Sc3Al3PNO6 (#8) by MACE-MPA-0 (machine-learned potential) (remark: doubtful: the cell and its end members may not have kept one structure) → ΔH_mix relative to Sc3Al3N2O6 (C2/m) and Sc3Al3P2O6 (C2/m) 12.86 meV atom⁻¹